Simulation summary

DFT (r2SCAN) predicts that ordered Hf0.5Ti0.5O2 (P-1, No. 2) has a mean atomic volume of 10.8 A^3/atom.